Calculated properties

[DFT (LDA)] monoclinic ordered GeS₀.₂₅Se₀.₂₅Te₀.₅ (space group Pm), two-dimensional (2D) nanosheet, 2L: theoretical E_g = 0.29 eV
[PBE0@PBE] orthorhombic ordered ZnS₀.₅Se₀.₅(0 1 0) surface (space group Pmc2₁), 20.2 Å thick (remark: doubtful: differences from other cells or methods may come from unequal k-meshes, smearings or other settings): theoretical E_g = 3.50 eV
[PBE+D3] beta-Ga₂O₃(1 0 0) surface (space group C2/m), 18.2 Å thick: theoretical E_g = 1.92 eV; vs experimental value: bulk Ga2O3 (β, C2/m): optical gap = 4.7 eV (single crystal, (100) face, UV transmission)
[HSE06+D3(BJ)] wurtzite MgO (space group P63mc): theoretical E_g = 5.09 eV; vs experimental value: MgO (Fm-3m): band gap = 7.8 eV (direct)